| formula | case | functional | remark | log10 of the uptake rate on Ru(0001) over that on fluorinated Si3N4 (150 °C) |
|---|---|---|---|---|
| bare Ru(0001) versus amorphous Si3N4 with 4.3 F and 4.3 NH per nm² | initial uptake of tricarbonyl(trimethylenemethane)ruthenium after the inhibitor aniline (100 Pa; a full layer wherever it stays), precursor pressure at the surface 10 Pa | transition-state theory on rev-vdW-DF2//r2SCAN+rVV10 (no better than guessing on published processes) | this method missed its lab check on sticking probabilities; first steps on ideal surfaces, not a film's selectivity; one patch of a glass that a learned potential made; the slab has a lower form; this approach missed its lab check on selectivity; uptake on Ru(0001) may be too high; uptake on fluorinated Si3N4 may be too low | 15.9 |